DFT results

## orthorhombic Co2Si (dicobalt silicide) (Pnma, No. 62), silicon atoms randomly occupying cobalt lattice sites, defect site fraction 12.0/100 overall, 18% on Co sites, spin-polarized with FM initial guess
r²SCAN on PBEsol geometries results
remark: any ferromagnetism of this host is weak, and may not be real; a cell changed shape, which a film might not allow; this functional tends to overestimate metals' moments
average magnitude of the atomic magnetic moments: 0.25 Bohr magnetons
highest absolute value of the atom-resolved magnetic moments m_i: 1.08 Bohr magnetons

## cubic Ni3Al (trinickel aluminide) (Pm-3m, No. 221), randomly distributed O interstitials, c = 5.8/100 per lattice site, FM starting guess
LDA on PBEsol geometries results
remark: any ferromagnetism of this host is weak, and may not be real
average magnitude of the atomic magnetic moments: 0.03 Bohr magnetons
highest absolute value of the atom-resolved magnetic moments m_i: 0.12 Bohr magnetons

## RuAl (Pm-3m), randomly placed Ru atoms on Al sites, 6.1 per 100 lattice sites, or 12% of the Al sites, begun with parallel moments
r²SCAN on PBEsol geometries results
remark: some moments ended antiparallel, which may not be the lowest order; this functional tends to overestimate metals' moments
average magnitude of the atomic magnetic moments: 0.10 Bohr magnetons
highest absolute value of the atom-resolved magnetic moments m_i: 1.55 Bohr magnetons